Computed values

| compound | theory | remark | formation energy with Al(s), CH4(g) and H2(g) as reference states [eV] |
|---|---|---|---|
| AlH(EtCp) adsorbed on Al/Co-terminated CoAl(110) | rev-vdW-DF2 | this method missed its lab check; some starts fell apart, so it may be short-lived | 4.50 |